Simulation summary

Q: What does PBEsol on r2SCAN+rVV10 geometries give for an unsupported 8-cation-layer (101) slab cleaved from ferroelectric o-Hf0.5Zr0.5O2 (Pca21) (polar axis c, Hf and Zr in alternate planes, with 1 × (Cl⁻ added on the positive face and H⁺ added on the negative face) per 37 Å² cell) (remark: not checked against measurements; the bare film is only metastable)?
A: The HCl adsorption energy per pair of charges placed on the faces, relative to the clean slab (negative if exothermic) is -3.341 eV.

Task: estimate the r2SCAN on r2SCAN+rVV10 geometries result for an unsupported 4-cation-layer (101) slab cleaved from ferroelectric o-HfO2 (Pca21) (polar axis c, 1×2 cell, with 1 × (O²⁻ added on the positive face and O²⁻ taken off on the negative face) per 73 Å² cell) (remark: not checked against measurements; the bare film is only metastable; it may have no barrier to the lower form; only metastable).
Answer: energy change relative to the bare film per pair of surface charges added (negative = favorable) -0.731 eV

Q: What does LDA on r2SCAN+rVV10 geometries give for a free-standing (100) film of 6 cation layers cut from polar orthorhombic (Pca21) ZrO2 (polar axis c, with 2 × (O replaced by NH) on each face per 26 Å² cell) (remark: not checked against measurements; the bare film is only metastable)?
A: The E_sub per O replaced by NH (referenced to the clean slab, NH3 consumed, H2O formed, negative if favored) is 0.968 eV.